r2SCAN gives Th3Si4 (Immm) a ρ_calc of 8.47 g/cm3, a cohesive energy of 5.90 eV/atom and a N(EF) of 0.589 per eV per atom.
r2SCAN gives Y2GeSi2 (Immm) a ρ_calc of 4.91 g/cm3, an energy relative to competing phases of 49 meV atom⁻¹, a cohesive energy of 5.03 eV/atom and a N(EF) of 0.25 per eV per atom.
PBEsol predicts that ThCu2Si2 (I4/mmm) has a ρ_calc of 8.53 g/cm3 and a N(EF) of 0.28 per eV per atom.
r2SCAN+rVV10 predicts that NaHg2InO4 (C2/m) has a ρ_calc of 8.34 g/cm3, an energy relative to competing phases of 33 meV atom⁻¹ and a cohesive energy of 3.24 eV/atom.
r2SCAN predicts that HfRe2 (P63/mmc) has a ρ_calc of 17.83 g/cm3, an energy relative to competing phases of -127 meV atom⁻¹, a cohesive energy of 7.59 eV/atom and a N(EF) of 0.67 per eV per atom.
PBEsol predicts that Mg3Hg3CdPb (R-3m) has a ρ_calc of 9.37 g/cm3 and a N(EF) of 0.37 per eV per atom.
r2SCAN predicts that AgNbO3 (silver niobate) (R-3) has a ρ_calc of 6.12 g/cm3 and a cohesive energy of 5.65 eV/atom. In the lab, AgNbO3 (phase not stated) shows a density of 6.8 g/cm³ (theoretical (X-ray) density).
r2SCAN gives AlIrO4 (Cmmm) a ρ_calc of 7.96 g/cm3, an energy relative to competing phases of 41 meV atom⁻¹, a cohesive energy of 5.52 eV/atom and a N(EF) of 0.03 per eV per atom.
r2SCAN predicts that ordered Hf0.75Zr0.25N (Pm-3m) has a ρ_calc of 12.11 g/cm3, a cohesive energy of 7.38 eV/atom and a N(EF) of 0.31 per eV per atom.
r2SCAN+rVV10 gives In3AlSe5S (Pm) a ρ_calc of 5.13 g/cm3, an energy relative to competing phases of 40 meV atom⁻¹ and a cohesive energy of 3.59 eV/atom.
r2SCAN gives Sr2GeO4 (strontium orthogermanate) (Pna21) a ρ_calc of 4.91 g/cm3, an energy relative to competing phases of 13 meV atom⁻¹ and a cohesive energy of 5.42 eV/atom.
r2SCAN predicts that LaPdP (P63/mmc) has a ρ_calc of 7.24 g/cm3, an energy relative to competing phases of -85 meV atom⁻¹, a cohesive energy of 5.25 eV/atom and a N(EF) of 0.16 per eV per atom.
r2SCAN predicts that ErMgGa3 (I-4m2) has a ρ_calc of 6.89 g/cm3, an energy relative to competing phases of 74 meV atom⁻¹ and a N(EF) of 0.46 per eV per atom.
r2SCAN gives K4GeSi2Te6 (C2) a ρ_calc of 3.83 g/cm3, an energy relative to competing phases of 22 meV atom⁻¹ and a cohesive energy of 3.05 eV/atom.
r2SCAN+rVV10 gives Rb2Te (rubidium telluride) (P63/mmc) a ρ_calc of 4.00 g/cm3, an energy relative to competing phases of 10 meV atom⁻¹ and a cohesive energy of 2.58 eV/atom. As measured, Rb2Te (phase not stated) has a density of 3.62 g/cm³ (pycnometric).
r2SCAN+rVV10 gives PtGeTe (P213) a ρ_calc of 10.65 g/cm3, an energy relative to competing phases of 24 meV atom⁻¹ and a cohesive energy of 4.71 eV/atom.